| crystal | space group | system | method | remark | result |
|---|---|---|---|---|---|
| NaAuPbTe2 | P-1 | Ag substituting for Pb, 1 in 6 | r²SCAN | - | a-axis length 4.975 angstrom; unit-cell edge length b 7.882 angstrom; cell length c 8.215 angstrom; average distance from the dopant site to its 6 nearest neighbors 3.248 angstrom; relative change in mean atomic volume -2.092 % |
| Hf2Sn2S7Se | Pm | neutral S vacancy (site 7 of 7), 24-atom cell | r2SCAN+D3(BJ) | - | mean outward relaxation of the nearest neighbours around the defect 0.071 angstrom; maximum change in position of a host atom 0.479 angstrom |
| Cd4ZnS5 | R3m | (11-20) surface, 6.1 Å film | LDA | - | ionization potential 6.1 eV |
| Cu7Ge | Immm, orthorhombic | - | r2SCAN+rVV10 | - | cell volume per atom 12 Å^3/atom |
| FeIr4Al3 | P4/mmm, tetragonal | v_Fe^0, supercell of 32 atoms | r²SCAN | - | mean outward relaxation of the nearest neighbours around the defect 0.008 angstrom; maximum change in position of a host atom 0.059 angstrom |
| LaNi4Si | Cmmm, orthorhombic | v_Si^0, supercell of 36 atoms | r²SCAN | - | density of states within about 0.4 eV of the Fermi energy 0.583 states/eV per atom |
| Na2CuF4 | P21/c, monoclinic | (010) facet, thickness t = 13.8 Å | PBEsol | - | surface energy γ 0.5 J m⁻² |
| Hf3AlN | Cmcm, orthorhombic | B_N, 1 of 6 replaced | r²SCAN | - | a-axis length 3.328 angstrom; unit-cell edge length b 11.36 angstrom; cell length c 8.928 angstrom; average distance from the dopant site to its 6 nearest neighbors 2.316 angstrom; relative change in mean atomic volume 1.556 % |
| Sr2NiH5 | I4mm, tetragonal | Sr_i^0, supercell of 32 atoms | PBEsol | doubtful | net spin magnetisation per cell 1.125 μ_B |
| Ba3In2O5Se | P4/mmm | Bi substituting for Se, 1 in 4 | r2SCAN+D3(BJ)-ATM | - | calculated occupied-unoccupied gap 0.000 eV |
| L21 FeCo2Ga | - | Sn_Co, 1 of 16 replaced | PBEsol | - | energy of substitution 2.6 eV |
| ThOsSi3 | I4mm, tetragonal | v_Os^0, relative to the pure elements, supercell of 25 atoms | PBEsol | - | defect formation enthalpy ΔHf 2.7 eV |
| AgSe2NbO7 | Cmcm, orthorhombic | Te_Se, 1 of 8 replaced | MS0 | doubtful: it includes the strain energy of another functional's geometry | energy of substitution -0.8 eV |
| Co6ZrSi4 | P-6m2, hexagonal | v_Co^0 (12-fold site), relative to the pure elements, supercell of 33 atoms | PET-OMat-S (machine-learned potential) | - | defect formation enthalpy ΔHf 1.7 eV |
| MoIr3Al2 | P4/mmm, tetragonal | (110) facet, thickness t = 12.2 Å | HSE06 | - | work function 4.8 eV |
| LaTaN2O | Pmc21 | - | PBEsol | - | electron effective mass m* 0.51 m₀ |
| Ti5MoC6 | C2/m | (010) surface, 13.7 Å film | PET-OMat-S (machine-learned potential) | - | surface energy γ 3.2 J m⁻² |
| ScPtPdZn | I-4m2, tetragonal | (100) facet, thickness t = 6.1 Å | PET-OMAD-S (machine-learned potential) | - | surface energy γ 1.6 J m⁻² |
| zinc-blende GaAs | F-43m, cubic | Ti_Ga, 1 of 16 replaced | PBEsol+DMFT | - | maximum PM-phase persistent d-shell moment 0.993 μ_B; largest instantaneous d-electron local moment 1.617 μ_B |
| MgPb3Te3Se | P1, triclinic | - | PBEsol | - | cell volume per atom 30 Å^3/atom |
| Ba2GeBi5 | I4mm, tetragonal | - | AM05 | - | density of states within about 0.4 eV of the Fermi energy 0.497 states/eV per atom |
| LaIr4B4 | P42/n, tetragonal | - | HSE06 | doubtful: it includes the strain energy of another functional's geometry | formation energy from the elements -0.7 eV/atom |
| Ga3As2Sb | Cmc21, orthorhombic | (110) facet, thickness t = 4.0 Å | HISS+SOC | - | electron affinity 3.4 eV |
| AlGa5P4As2 | Cm | - | PBEsol | - | a-axis length 6.746 angstrom; unit-cell edge length b 3.909 angstrom; cell length c 19.10 angstrom; ρ 4.282 g cm⁻³; mean nearest-neighbour distance 2.371 angstrom; average distance between Al and its 4 nearest neighbours 2.376 angstrom |